Calculated properties

When Pd2Pt2SiGe3 (#107) is calculated with PET-OMAD-S (machine-learned potential), the energy of formation is -0.5 eV per atom. When the (100) surface of Li2CaSiO4 (I-42m) (5.0 Å film) is calculated with r2SCAN meta-GGA, the mean distance to the nearest neighbour is 1.772 Å, the distance between the film's outermost nuclei is 4.299 Å and the shortest distance between two atoms is 1.615 Å. We ran PBEsol+D3(BJ) on a neutral interstitial Li atom (Li_i) in beta-anhydrous magnesium chloride (+1% biaxial (0001) strain, 27-atom supercell, Mg-rich conditions) (remark: doubtful: it includes the strain energy of another functional's geometry) and found that its defect formation energy is 1.2 eV. We ran DFT-LDA on a (0001)-oriented surface of Cu2HfP2 (#164) (d_slab = 12.2 Å) and found that its work function is 4.8 eV. We ran DFT (PBEsol) on a Se atom occupying a N lattice site (Se_N) (next to 2 Hf, 2 Ti and 2 Zr) in Hf2ZrTiN4 (#139) (1/16 substitution) and found that its density of states within about 0.4 eV of the Fermi level is 0.368 states/eV per atom. We ran PBE0@PBE on a (11-20)-oriented surface of BeCdSSe (#160) (d_slab = 7.7 Å) and found that its calculated smallest direct gap is 3.972 eV. We ran GW (G₀W₀@PBE) on zinc-blende Si0.5Ge0.5 and found that its calculated band gap is 1.0 eV. As measured, Si0.5Ge0.5 (alloy, amorphous) has an optical gap of 1.45 eV (film, hydrogenated a-Si,Ge:H, about 50 at.% Ge, glow discharge, Tauc plot). When a Mg atom occupying a Ga lattice site (Mg_Ga) in In2GaP3 (#119) (-1% biaxial strain in the (001) plane (indexed on the ordered cell), 1 in 5) is calculated with PW91 (remark: doubtful: it includes the strain energy of another functional's geometry), the substitution energy is 0.5 eV. We ran DFT-LDA on a (001)-oriented surface of CrB-type vanadium monoboride (#63) (d_slab = 5.9 Å) and found that its work function is 4.3 eV. We ran DFT (PBE) on a sheet of Ge4H (outermost H replaced by F) and found that its ionization potential is 7.0 eV. We ran DFT (PBEsol) on a (010)-oriented surface of CdSbS2Br (#12) (d_slab = 7.8 Å) and found that its surface energy is 0.3 J/m². We ran PBE0@PBE on a (100)-oriented surface of ordered Hf0.5Zr0.5O2 (#4) (d_slab = 15.3 Å) and found that its ionization potential is 8.8 eV. We ran DFT (PBEsol) on a neutral P vacancy in Al3PAs2 (P3m1) (under +1.2% of biaxial strain in the (0001) plane ({111} on the underlying cubic axes), 24-atom cell, from the pure elements) and found that its defect formation energy is 3.8 eV. When a (010)-oriented surface of nickel trialuminide (#12) (d_slab = 5.6 Å) is calculated with DFT-LDA (remark: doubtful: the average over energy may be far from the value at the Fermi level itself, and can even change the other way), the density of states within about 0.2 eV of the Fermi level is 0.561 states/eV per atom. When titanium monoboride (#62) is calculated with DFT-LDA, the energy of formation is -0.9 eV per atom. Experiment gives it a formation enthalpy of -38.3 kcal/mol (298 K, high-temperature equilibrium). We ran DFT (PBE) on a (010)-oriented surface of PdNi3Si4 (#11) (d_slab = 8.5 Å) and found that its calculated band gap is 0.0 eV.